Calculations on a pair made of a vacant silicon site and a vacant carbon site in 4H-SiC (minimum-energy configuration at every charge state) with HSE06 (remark: not checked against measurements) yield a lowest principal value of the force dipole tensor at defect charge q = -1, Fermi level at the top of the valence band (positive when it dilates the crystal) of -8.0 eV, an elastic dipole tensor, middle principal component, q = -1, EF at VBM, positive if the defect expands the lattice of -0.3 eV and a highest principal component of the elastic dipole tensor, P_max (charge state -1, Fermi level at the valence band maximum, positive for expansion of the host) of 6.1 eV.
With HSE06, we obtain for the germanium interstitial in BN [F-43m, No. 216] (lowest-energy structure on the migration pathway) (remark: a rival form or path lies close; not checked against measurements) a lowest principal value of the force dipole tensor at defect charge q = +2, Fermi level at the top of the valence band (positive when it dilates the crystal) of 41.0 eV, an elastic dipole tensor, middle principal component, q = +2, EF at VBM, positive if the defect expands the lattice of 44.1 eV and a highest principal component of the elastic dipole tensor, P_max (charge state +2, Fermi level at the valence band maximum, positive for expansion of the host) of 71.7 eV.
Calculations on the titanium interstitial in bixbyite Y2O3 (lowest-energy structure on the migration pathway) with r2SCAN (remark: the supercell may bias an open shell's anisotropy; not checked against measurements) yield a lowest principal value of the force dipole tensor at defect charge q = +2, Fermi level at the top of the valence band (positive when it dilates the crystal) of 6.6 eV, an elastic dipole tensor, middle principal component, q = +2, EF at VBM, positive if the defect expands the lattice of 6.6 eV and a highest principal component of the elastic dipole tensor, P_max (charge state +2, Fermi level at the valence band maximum, positive for expansion of the host) of 12.3 eV.
With HSEsol, we obtain for a gallium-on-antimony antisite defect in GaSb (minimum-energy configuration at every charge state) (remark: not checked against measurements) a lowest principal value of the force dipole tensor at defect charge q = -1, Fermi level at the top of the valence band (positive when it dilates the crystal) of -7.3 eV, an elastic dipole tensor, middle principal component, q = -1, EF at VBM, positive if the defect expands the lattice of -1.0 eV and a highest principal component of the elastic dipole tensor, P_max (charge state -1, Fermi level at the valence band maximum, positive for expansion of the host) of -1.0 eV.
Calculations on Al on Hf's site next to Ti on Hf's site in HfZrO4 [Pc] (an ordered alloy, in its lowest form at each charge) with r2SCAN (remark: the pair may not be bound; the supercell may bias an open shell's anisotropy; not checked against measurements) yield a lowest principal value of the force dipole tensor at defect charge q = -3, Fermi level at the top of the valence band (positive when it dilates the crystal) of -1.4 eV, an elastic dipole tensor, middle principal component, q = -3, EF at VBM, positive if the defect expands the lattice of 2.4 eV and a highest principal component of the elastic dipole tensor, P_max (charge state -3, Fermi level at the valence band maximum, positive for expansion of the host) of 10.1 eV.
Calculations on a pair made of substitutional zinc on the aluminum site and substitutional silicon on the aluminum site in AlN (minimum-energy configuration at every charge state) with r2SCAN (remark: not checked against measurements) yield a lowest principal elastic dipole moment at charge 0 (positive sign: defect expands the lattice) of -1.0 eV, a middle principal value of the elastic dipole tensor Pij at q = 0 (positive = expands the crystal) of 0.3 eV and a largest eigenvalue of the defect force-dipole tensor at charge 0 (positive when the defect expands the lattice) of 0.7 eV.
Calculations on a pair made of a vacant zinc site and substitutional silver on the zinc site in cubic ZnS (minimum-energy configuration at every charge state) with r2SCAN (remark: not checked against measurements) yield a lowest principal value of the force dipole tensor at defect charge q = -2, Fermi level at the top of the valence band (positive when it dilates the crystal) of -4.1 eV, an elastic dipole tensor, middle principal component, q = -2, EF at VBM, positive if the defect expands the lattice of 0.2 eV and a highest principal component of the elastic dipole tensor, P_max (charge state -2, Fermi level at the valence band maximum, positive for expansion of the host) of 0.7 eV.
Calculations on interstitial Pt in CaF2 [Fm-3m] (in the lowest form on its migration path) with HSE06 (remark: a rival form or path lies close; not checked against measurements) yield a lowest principal elastic dipole moment at charge 0 (positive sign: defect expands the lattice) of 10.4 eV, a middle principal value of the elastic dipole tensor Pij at q = 0 (positive = expands the crystal) of 17.4 eV and a largest eigenvalue of the defect force-dipole tensor at charge 0 (positive when the defect expands the lattice) of 25.2 eV.
With r2SCAN, we obtain for a pair made of the lithium interstitial and a substitutional platinum impurity in Si (minimum-energy configuration at every charge state) (remark: the spin is unsure) a lowest principal value of the force dipole tensor at defect charge q = -1, Fermi level at the top of the valence band (positive when it dilates the crystal) of 0.0 eV, an elastic dipole tensor, middle principal component, q = -1, EF at VBM, positive if the defect expands the lattice of 0.7 eV and a highest principal component of the elastic dipole tensor, P_max (charge state -1, Fermi level at the valence band maximum, positive for expansion of the host) of 8.0 eV.
Calculations on substitutional tin on the aluminum site in rhombohedral LaAlO3 (minimum-energy configuration at every charge state) with DD-r2SCAN (remark: rough, as the host's stress is far from linear; not checked against measurements) yield a lowest principal value of the force dipole tensor at defect charge q = -1, Fermi level at the top of the valence band (positive when it dilates the crystal) of 14.2 eV, an elastic dipole tensor, middle principal component, q = -1, EF at VBM, positive if the defect expands the lattice of 26.8 eV and a highest principal component of the elastic dipole tensor, P_max (charge state -1, Fermi level at the valence band maximum, positive for expansion of the host) of 48.8 eV.
Calculations on a pair made of substitutional zirconium on the aluminum site and substitutional hafnium on the aluminum site in corundum (Al2O3) (minimum-energy configuration at every charge state) with r2SCAN (remark: the supercell may bias an open shell's anisotropy; not checked against measurements) yield a lowest principal value of the force dipole tensor at defect charge q = -1, Fermi level at the top of the valence band (positive when it dilates the crystal) of 30.4 eV, an elastic dipole tensor, middle principal component, q = -1, EF at VBM, positive if the defect expands the lattice of 41.4 eV and a highest principal component of the elastic dipole tensor, P_max (charge state -1, Fermi level at the valence band maximum, positive for expansion of the host) of 53.1 eV.
Calculations on the tantalum interstitial in argutite (GeO2) (lowest-energy structure on the migration pathway) with HSE06 (remark: a rival form or path lies close; not checked against measurements) yield a lowest principal value of the force dipole tensor at defect charge q = +3, Fermi level at the top of the valence band (positive when it dilates the crystal) of 41.8 eV, an elastic dipole tensor, middle principal component, q = +3, EF at VBM, positive if the defect expands the lattice of 54.3 eV and a highest principal component of the elastic dipole tensor, P_max (charge state +3, Fermi level at the valence band maximum, positive for expansion of the host) of 57.4 eV.